Computed values

Crystal  Space group  Case  Method  Remark  Result
InGaPAs  R3m  +1.5% biaxial strain in the (0001) plane  RPBE  doubtful: the gap is so narrow that the bands may be crossed or inverted  theoretical band gap 0.11 eV
monoclinic Ge1 Hf1 O6 Si1  P2  -  mBJ  -  theoretical band gap 7.29 eV
tetragonal Cl6 Cs2 Pb1 Sn1  P4/mmm  -  PET-MAD-S 1.6 (machine-learned potential)  without LO-TO splitting  top optical phonon 241 cm⁻¹
rhombohedral Ga1 O2 Sn1  R-3m  P = 7.5 GPa  GGA-PBE  -  theoretical band gap 0.00 eV
Mo1 Re1 Se4  -  ultrathin sheet, uniaxial Δa/a0 = +2.25% at fixed transverse dimensions, with a the shortest lattice vector  PET-MAD-S 1.6 (machine-learned potential)  -  energy relative to the unstrained cell 2.740 meV/atom; uniaxial stress, positive in tension 1.178 N/m
tetragonal Co3 Fe2 Ni3  P-4m2  -  GGA-PBEsol  -  lattice constant a 3.506 Å; lattice constant c 6.877 Å; density 9.124 g/cm³; mean distance to the nearest neighbour 2.448 Å
cubic Pt4 Sc1 Zr1  F-43m  -  PET-OMat-S (machine-learned potential)  -  energy of formation -0.90 eV per atom
Hf2ZrTiO8  Pmm2  -  r2SCAN meta-GGA  -  theoretical band gap 3.78 eV
monoclinic C5 Hf1 Ta2 W2  C2  P = 8 GPa  GGA-PBEsol  -  volume 10.9 Å³ per atom
cubic Pd1 Se2  Pa-3  P = 3 GPa  AM05  doubtful: it includes the strain energy of another functional's geometry  enthalpy relative to the octahedral (1T) structure 37.36 meV/atom
AgAs2  I4/mmm  -  r2SCAN meta-GGA  -  density of states within about 0.2 eV of the Fermi level 0.316 states/eV per atom; mean Fermi velocity 10.20 10⁵ m/s
tetragonal BiOI  P4/nmm  -  PBE+D3(BJ)  -  bulk modulus 35 GPa